Relaxed structures from a DFT study of N on Si's site at the perfect screw dislocation in SiC (F-43m)

They can include metastable forms and reference structures, such as a clean host or a free molecule. Learned potentials proposed many of the starting structures, and made any amorphous part.

The defect in the dipole's cell (C288NSi287, charge +2, net moment 1 μB), relaxed in r2SCAN:
576
Lattice="16.3671 -15.1168 1.5399 15.8743 15.1168 -1.5401 0 0 12.3218" pbc="T T T"
Si 23.154 7.865 -0.745
C 10.635 7.197 -0.567
C 21.364 7.257 -0.58
Si 10.638 5.308 -0.517
Si 12.418 7.831 -0.463
Si 19.55 10.422 -0.457
C 14.233 4.709 -0.38
C 19.577 4.764 -0.434
Si 16.004 5.36 -0.374
C 15.998 7.245 -0.409
Si 17.775 7.894 -0.437
C 12.412 9.718 -0.435
C 17.768 9.778 -0.396
Si 14.189 10.365 -0.364
Si 14.259 2.824 -0.268
C 14.165 12.251 -0.25
Si 15.932 12.908 -0.219
Si 17.884 0.347 -0.023
Si 31.341 0.305 0.024
C 15.869 14.794 -0.019
C 10.927 -0.393 0.054
Si 4.422 0.366 0.072
C 19.779 -2.805 0.311
Si 10.879 -2.282 0.3
C 4.372 2.247 0.301
Si 27.692 2.779 0.323
Si 21.552 -2.187 0.376
C 25.891 2.1 0.404
C 9.13 -2.994 0.527
Si 6.146 2.866 0.506
Si 9.096 -4.822 0.603
C 6.141 4.755 0.585
C 23.393 -5.35 0.661
Si 24.06 5.322 0.692
C 24.062 7.207 0.738
C 7.285 -5.371 0.843
Si 7.935 5.34 0.816
C 7.938 7.234 0.77
Si 25.177 -4.755 0.891
C 25.15 -2.825 0.94
C 22.275 4.703 0.932
Si 9.729 7.839 0.927
Si 22.236 2.827 1.002
Si 20.462 7.9 0.991
C 20.461 9.789 1.037
Si 5.423 -2.14 1.147
C 8.272 -0.465 1.125
C 9.804 2.144 1.077
C 11.549 4.687 1.067
Si 13.327 5.329 1.134
Si 18.676 5.388 1.116
C 13.318 7.216 1.094
C 18.677 7.269 1.087
Si 15.096 7.862 1.131
Si 11.511 10.349 1.088
C 3.65 -2.804 1.204
Si 26.944 -2.257 1.205
C 20.477 2.253 1.211
Si 11.573 2.797 1.18
C 16.906 4.737 1.176
C 15.087 9.748 1.167
Si 16.863 10.397 1.17
C 15.165 2.194 1.31
Si 16.923 2.854 1.287
C 16.834 12.282 1.284
C 26.829 -0.382 1.458
Si 9.948 0.265 1.466
Si 15.23 0.309 1.52
Si 28.646 0.275 1.549
Si 20.541 0.402 1.471
C 13.481 -0.351 1.563
C 5.318 -0.26 1.58
C 18.816 -0.287 1.562
Si 1.748 0.337 1.555
C 15.406 -12.925 1.753
Si 17.176 -12.269 1.775
C 17.102 -2.827 1.775
Si 13.522 -2.237 1.752
Si 18.868 -2.173 1.792
C 28.587 2.156 1.814
Si 3.474 2.873 1.844
C 17.152 -10.381 1.881
Si 13.575 -9.796 1.917
Si 18.929 -9.737 1.943
Si 15.347 -7.258 1.921
C 15.341 -5.369 1.886
Si 17.116 -4.718 1.885
C 11.759 -2.892 1.856
C 11.785 -10.451 1.981
C 13.565 -7.909 1.956
C 18.922 -7.848 1.969
C 20.698 -5.322 2.015
Si 11.765 -4.777 1.96
C 22.469 -2.815 2.027
Si 8.182 -2.253 2.013
Si 9.982 -7.297 2.121
Si 20.703 -7.216 2.065
C 9.985 -5.418 2.123
Si 22.482 -4.72 2.139
Si 6.998 0.443 2.109
C 7.052 2.308 2.099
Si 24.969 2.733 2.084
C 24.944 4.634 2.161
Si 23.156 7.866 2.332
Si 6.378 -4.701 2.446
Si 24.213 -2.234 2.45
C 8.856 4.7 2.429
C 26.091 -5.382 2.46
C 6.386 -2.8 2.541
C 23.131 2.019 2.534
Si 8.857 2.805 2.496
Si 21.363 5.367 2.5
C 10.631 7.216 2.508
C 21.367 7.251 2.489
C 19.581 4.755 2.646
Si 10.64 5.32 2.561
Si 12.416 7.841 2.614
Si 17.773 7.89 2.643
C 12.406 9.73 2.64
Si 19.548 10.416 2.621
C 27.856 -2.88 2.735
C 14.229 4.704 2.7
Si 16.002 5.357 2.706
C 15.996 7.242 2.671
C 17.767 9.774 2.683
Si 14.185 10.37 2.714
Si 2.727 -2.178 2.809
Si 29.628 -2.238 2.844
C 24.131 -0.296 2.778
N 23.027 0.471 2.759
C 12.481 2.16 2.784
C 17.831 2.225 2.846
Si 14.251 2.817 2.812
Si 19.58 2.883 2.76
C 14.157 12.258 2.825
Si 15.927 12.911 2.86
C 29.563 -0.352 3.045
C 21.635 -0.159 3.012
C 10.735 -0.378 3.137
C 2.627 -0.296 3.06
C 16.146 -0.32 3.085
Si 12.536 0.279 3.05
Si 17.89 0.344 3.051
Si 25.963 0.311 3.078
Si 31.332 0.306 3.088
Si 4.364 0.356 3.144
C 15.859 14.796 3.058
C 18.072 -12.893 3.294
Si 14.498 -12.302 3.325
C 14.428 -2.867 3.307
Si 16.19 -2.207 3.278
C 14.472 -10.415 3.434
Si 16.254 -9.762 3.429
Si 14.44 -4.754 3.417
C 19.807 -2.764 3.396
Si 10.836 -2.255 3.379
C 4.37 2.248 3.381
Si 27.689 2.796 3.419
C 19.826 -10.358 3.49
C 16.246 -7.872 3.462
Si 12.666 -7.294 3.514
Si 18.028 -7.224 3.492
C 12.665 -5.408 3.485
C 18.026 -5.326 3.452
Si 19.809 -4.685 3.514
Si 21.599 -2.139 3.474
C 25.898 2.149 3.53
Si 10.882 -9.833 3.568
Si 21.607 -9.728 3.63
C 10.877 -7.949 3.616
C 21.606 -7.841 3.638
C 9.048 -2.826 3.601
Si 6.135 2.922 3.596
C 23.397 -5.346 3.742
Si 9.066 -4.749 3.679
C 6.137 4.785 3.671
Si 23.398 -7.243 3.795
Si 24.059 5.321 3.775
C 24.062 7.209 3.813
C 7.28 -5.359 3.922
Si 7.939 5.347 3.897
C 7.939 7.24 3.851
Si 25.191 -4.757 3.962
C 25.187 -2.866 4.005
C 22.275 4.706 3.99
Si 9.728 7.846 4.011
Si 22.246 2.828 4.114
C 11.543 4.678 4.145
Si 20.458 7.897 4.064
C 20.455 9.781 4.114
Si 5.424 -2.162 4.224
C 9.785 2.117 4.178
Si 13.323 5.325 4.213
Si 18.676 5.385 4.194
C 13.316 7.215 4.17
C 18.676 7.265 4.164
Si 15.095 7.862 4.209
C 15.086 9.749 4.243
Si 11.509 10.355 4.171
Si 16.864 10.399 4.247
C 3.649 -2.815 4.281
Si 26.965 -2.248 4.275
C 20.483 2.245 4.307
Si 11.563 2.782 4.266
C 16.906 4.736 4.255
C 15.165 2.193 4.386
Si 16.923 2.853 4.364
C 16.837 12.286 4.36
C 26.92 -0.366 4.53
C 13.48 -0.354 4.609
C 5.259 -0.295 4.636
C 18.82 -0.284 4.609
Si 1.746 0.337 4.642
Si 15.228 0.307 4.576
Si 28.68 0.285 4.62
Si 6.979 0.415 4.624
Si 20.573 0.389 4.559
Si 9.903 0.24 4.723
C 15.4 -12.925 4.829
Si 13.518 -2.241 4.819
Si 17.173 -12.27 4.852
C 11.755 -2.898 4.912
C 17.101 -2.826 4.854
Si 18.866 -2.169 4.874
C 28.602 2.164 4.894
Si 3.472 2.872 4.926
C 17.151 -10.382 4.96
Si 13.575 -9.791 5
Si 18.929 -9.737 5.022
C 13.566 -7.906 5.039
C 18.924 -7.848 5.049
Si 15.347 -7.256 5.003
C 15.341 -5.368 4.967
Si 11.763 -4.781 5.028
Si 17.117 -4.717 4.967
C 11.788 -10.44 5.068
Si 20.706 -7.216 5.144
C 20.704 -5.321 5.097
C 22.501 -2.806 5.123
Si 9.981 -7.297 5.184
C 9.983 -5.418 5.171
Si 22.49 -4.71 5.223
C 7.042 2.239 5.156
Si 24.963 2.803 5.201
Si 8.176 -2.304 5.268
C 24.97 4.689 5.252
Si 23.155 7.866 5.411
Si 6.368 -4.715 5.532
Si 24.296 -2.281 5.526
C 8.847 4.692 5.506
C 26.088 -5.372 5.551
C 6.368 -2.828 5.641
C 8.266 -0.474 5.609
C 23.16 2.248 5.62
Si 8.837 2.796 5.573
Si 10.638 5.31 5.637
Si 21.358 5.385 5.57
C 10.634 7.2 5.582
C 21.364 7.26 5.562
C 19.58 4.757 5.724
Si 12.417 7.836 5.691
Si 17.775 7.894 5.721
C 12.411 9.724 5.716
Si 19.55 10.422 5.699
C 27.854 -2.874 5.821
C 24.44 -0.489 5.77
Si 19.58 2.882 5.842
C 14.233 4.709 5.779
Si 16.004 5.36 5.785
C 15.997 7.245 5.75
C 17.768 9.779 5.762
Si 14.188 10.369 5.792
Si 2.732 -2.172 5.886
Si 29.628 -2.233 5.926
C 12.499 2.164 5.864
C 17.827 2.225 5.927
Si 14.259 2.823 5.89
C 14.165 12.256 5.901
Si 15.933 12.911 5.936
C 2.657 -0.289 6.142
C 21.379 -0.29 6.145
C 29.565 -0.348 6.132
Si 12.621 0.279 6.126
Si 17.882 0.343 6.118
C 15.87 14.796 6.13
C 10.927 -0.394 6.212
C 16.13 -0.319 6.158
Si 26.054 0.27 6.154
Si 31.331 0.308 6.172
Si 4.421 0.365 6.231
Si 23.05 0.476 6.226
C 18.07 -12.893 6.373
Si 14.504 -12.297 6.405
C 14.417 -2.86 6.386
Si 16.181 -2.206 6.354
C 14.476 -10.412 6.513
Si 16.255 -9.762 6.509
C 16.246 -7.875 6.542
C 18.018 -5.34 6.532
Si 14.437 -4.748 6.497
C 19.776 -2.807 6.478
Si 10.88 -2.282 6.459
Si 21.545 -2.163 6.542
C 4.371 2.246 6.46
Si 27.698 2.798 6.497
C 19.825 -10.357 6.571
Si 12.667 -7.28 6.595
Si 18.024 -7.23 6.572
C 12.66 -5.394 6.566
Si 19.795 -4.701 6.595
C 25.915 2.139 6.602
Si 10.889 -9.801 6.654
Si 21.605 -9.723 6.72
C 10.881 -7.915 6.698
C 21.606 -7.837 6.722
C 9.131 -2.994 6.685
Si 6.145 2.865 6.666
C 6.14 4.753 6.745
C 23.401 -5.345 6.828
Si 9.097 -4.821 6.762
Si 23.399 -7.243 6.879
Si 24.066 5.357 6.859
C 7.94 7.226 6.931
C 24.067 7.235 6.901
C 7.286 -5.37 7
Si 7.934 5.335 6.976
Si 25.194 -4.763 7.074
C 22.259 4.795 7.085
Si 9.736 7.818 7.087
Si 20.462 7.907 7.144
C 25.192 -2.866 7.157
C 9.805 2.144 7.237
Si 22.249 2.95 7.172
C 11.548 4.687 7.225
C 18.678 7.271 7.244
C 20.461 9.793 7.192
Si 5.422 -2.14 7.306
C 8.273 -0.465 7.285
Si 11.573 2.797 7.339
C 16.907 4.738 7.335
Si 13.326 5.329 7.293
Si 18.678 5.39 7.272
C 13.317 7.217 7.252
Si 15.095 7.863 7.29
C 15.085 9.75 7.326
Si 11.519 10.336 7.25
Si 16.862 10.398 7.329
C 3.649 -2.803 7.362
Si 26.97 -2.258 7.378
C 20.494 2.257 7.386
Si 16.922 2.853 7.445
C 16.832 12.284 7.443
C 15.164 2.195 7.47
Si 9.95 0.265 7.626
Si 20.478 0.372 7.63
C 26.919 -0.374 7.661
C 5.317 -0.26 7.739
C 13.482 -0.35 7.722
C 18.758 -0.291 7.711
Si 1.748 0.337 7.709
Si 15.231 0.31 7.675
Si 28.689 0.283 7.722
C 15.405 -12.923 7.909
Si 17.175 -12.268 7.933
C 17.087 -2.832 7.933
Si 13.523 -2.236 7.912
Si 18.847 -2.18 7.95
C 17.152 -10.381 8.04
C 15.338 -5.369 8.046
Si 17.111 -4.722 8.045
C 11.76 -2.888 8.015
C 28.611 2.166 7.976
Si 3.474 2.872 8.003
C 11.796 -10.434 8.146
Si 13.58 -9.788 8.079
Si 18.929 -9.737 8.103
C 13.568 -7.903 8.117
C 18.924 -7.847 8.129
Si 15.348 -7.256 8.082
Si 11.767 -4.771 8.12
Si 20.707 -7.213 8.226
C 20.706 -5.317 8.178
C 22.508 -2.785 8.208
Si 8.183 -2.251 8.172
Si 9.988 -7.282 8.284
C 9.988 -5.407 8.284
Si 22.496 -4.703 8.305
Si 6.997 0.441 8.269
C 7.052 2.306 8.259
Si 24.997 2.828 8.262
C 24.983 4.706 8.327
Si 23.158 7.886 8.494
C 26.109 -5.423 8.626
Si 6.379 -4.697 8.604
C 8.856 4.695 8.59
C 6.387 -2.798 8.7
Si 24.312 -2.272 8.71
Si 23.094 0.48 8.687
C 23.181 2.339 8.666
Si 8.857 2.802 8.656
Si 10.642 5.312 8.723
Si 21.353 5.415 8.66
C 10.635 7.201 8.674
C 21.362 7.284 8.654
C 19.579 4.769 8.806
C 15.996 7.243 8.831
Si 12.418 7.834 8.777
Si 17.774 7.892 8.802
C 12.41 9.721 8.806
C 17.767 9.776 8.843
Si 19.549 10.416 8.782
C 27.882 -2.895 8.899
C 12.481 2.162 8.945
Si 19.579 2.894 8.911
C 14.229 4.705 8.86
Si 16.002 5.358 8.866
Si 14.187 10.367 8.877
Si 2.727 -2.179 8.969
Si 29.646 -2.238 9.005
C 17.828 2.229 9.008
Si 14.251 2.817 8.973
C 14.162 12.255 8.992
Si 15.931 12.91 9.024
C 29.608 -0.351 9.207
C 2.626 -0.295 9.219
C 21.44 -0.25 9.221
Si 12.539 0.28 9.211
Si 17.87 0.346 9.21
Si 31.356 0.308 9.248
C 15.868 14.796 9.225
C 10.738 -0.376 9.299
C 16.135 -0.32 9.251
Si 26.106 0.276 9.285
Si 4.364 0.356 9.303
Si 16.184 -2.208 9.439
C 18.073 -12.893 9.452
Si 14.511 -12.296 9.486
C 14.425 -2.864 9.468
Si 10.838 -2.251 9.54
C 4.369 2.247 9.542
C 14.48 -10.409 9.594
Si 16.258 -9.761 9.59
C 16.246 -7.873 9.623
C 12.669 -5.398 9.646
C 18.016 -5.338 9.612
Si 14.442 -4.75 9.578
C 19.772 -2.799 9.553
Si 21.539 -2.154 9.613
C 24.421 -0.46 9.57
Si 27.716 2.804 9.575
C 19.825 -10.36 9.651
Si 10.902 -9.796 9.731
Si 12.674 -7.28 9.675
Si 18.024 -7.229 9.652
Si 19.793 -4.699 9.672
C 25.938 2.15 9.676
Si 21.605 -9.732 9.79
C 10.893 -7.921 9.778
C 21.605 -7.847 9.798
Si 9.068 -4.741 9.841
C 9.049 -2.82 9.763
Si 6.134 2.92 9.757
C 6.136 4.781 9.832
C 23.403 -5.364 9.904
Si 24.064 5.354 9.931
Si 23.396 -7.255 9.955
C 7.94 7.23 10.013
C 24.065 7.232 9.977
C 7.282 -5.345 10.084
Si 25.216 -4.831 10.136
Si 7.938 5.341 10.059
C 25.248 -2.996 10.201
Si 22.245 2.926 10.215
C 22.26 4.78 10.166
Si 9.734 7.823 10.183
Si 20.458 7.902 10.235
C 9.785 2.116 10.341
C 11.543 4.676 10.31
C 13.317 7.212 10.335
C 18.675 7.27 10.328
C 20.454 9.784 10.282
Si 11.514 10.335 10.342
C 3.649 -2.815 10.442
Si 27.003 -2.29 10.447
Si 5.423 -2.161 10.386
Si 11.563 2.781 10.429
C 16.906 4.738 10.417
Si 13.324 5.323 10.375
Si 18.675 5.391 10.354
Si 15.096 7.861 10.372
C 15.087 9.747 10.408
Si 16.865 10.398 10.41
C 15.164 2.195 10.549
C 20.49 2.27 10.458
Si 16.921 2.855 10.525
C 16.837 12.285 10.525
C 27.045 -0.396 10.708
Si 15.227 0.309 10.745
Si 20.505 0.401 10.678
C 13.481 -0.353 10.774
C 5.258 -0.295 10.797
C 18.79 -0.288 10.798
Si 1.751 0.337 10.806
Si 28.749 0.277 10.794
Si 6.979 0.415 10.786
Si 9.903 0.24 10.885
C 15.412 -12.922 10.99
Si 17.18 -12.268 11.014
C 17.092 -2.829 11.017
Si 13.519 -2.238 10.982
Si 18.855 -2.18 11.033
C 17.154 -10.381 11.121
C 15.34 -5.367 11.129
Si 17.113 -4.72 11.127
C 11.756 -2.894 11.074
C 28.62 2.16 11.054
Si 3.473 2.872 11.088
C 11.803 -10.43 11.227
Si 13.585 -9.785 11.161
Si 18.93 -9.739 11.183
C 13.571 -7.901 11.2
C 18.922 -7.851 11.209
Si 15.349 -7.255 11.164
Si 11.766 -4.776 11.189
C 24.4 -0.495 11.248
Si 9.987 -7.284 11.345
Si 20.703 -7.223 11.304
C 9.985 -5.409 11.333
C 20.697 -5.331 11.254
C 22.483 -2.827 11.265
C 7.041 2.238 11.318
Si 24.993 2.807 11.307
Si 22.482 -4.727 11.373
Si 8.176 -2.303 11.431
C 24.97 4.685 11.399
Si 24.289 -2.33 11.605
C 26.099 -5.41 11.729
Si 6.368 -4.712 11.696
C 23.165 2.246 11.7
Si 8.837 2.796 11.736
C 8.847 4.691 11.67
Si 21.357 5.38 11.747
C 6.368 -2.826 11.805
C 8.265 -0.473 11.771
Si 23 0.458 11.808
C 27.863 -2.897 12
C 12.499 2.164 12.027
Si 19.574 2.894 11.99
Si 2.733 -2.173 12.05
Si 29.633 -2.242 12.098
C 17.827 2.227 12.088
Si 26.039 0.242 12.184
C 29.585 -0.356 12.315
C 2.658 -0.289 12.307
C 16.134 -0.318 12.333
C 21.458 -0.282 12.34
Si 12.62 0.28 12.29
C 18.072 -12.893 12.536
C 14.419 -2.86 12.55
Si 16.184 -2.206 12.52
Si 14.515 -12.295 12.567
C 14.481 -10.411 12.675
C 19.826 -10.358 12.733
Si 16.258 -9.761 12.671
C 16.246 -7.874 12.704
Si 18.024 -7.23 12.733
C 12.661 -5.395 12.727
C 18.017 -5.339 12.692
Si 14.438 -4.748 12.659
Si 10.893 -9.802 12.807
Si 12.668 -7.281 12.755
Si 19.793 -4.704 12.751
Si 21.604 -9.724 12.881
C 10.881 -7.917 12.857
C 21.604 -7.84 12.883
Si 23.397 -7.248 13.037
